DFT results

According to HSE, the vacancy–Zr complex (Vac_O–Zr_Si) in alpha-quartz SiO2 (charge -1, spin 1/2, about C1 symmetry, nucleus: O with 2 Si at 1.60 to 1.68 Å, 3.91 Å from the atom with the most spin) has an integrated p spin density inside the atomic PAW sphere of 0.006 electrons.

According to HSE, a F interstitial defect (F_i) in wurtzite GaN in P63mc, no. 186 (charge 0, spin 1/2, about Cs symmetry, nucleus: N with 3 Ga at 1.88 to 1.95 Å and 1 F at 2.14 Å, with the most spin) (remark: this charge is never the stable one) has an integrated p spin density inside the atomic PAW sphere of 0.540 electrons.